Calculated properties

With r2SCAN, we obtain for the (100) facet of KLi<sub>3</sub>PbO<sub>4</sub> (P-1, No. 2) a surface energy of 0.56 J/m².
With r2SCAN, we obtain for the (11-1) facet of Cu<sub>2</sub>HgSiSe<sub>3</sub>S (Cm, No. 8) a surface energy of 0.40 J/m².
With r2SCAN, we obtain for the (110) surface of L12 Mn3Ir (Pm-3m) a surface energy of 2.18 J/m².
Calculations on the (100) facet of Al<sub>2</sub>PbTe (I-42d, No. 122) with r2SCAN+rVV10 yield a surface energy of 0.57 J/m².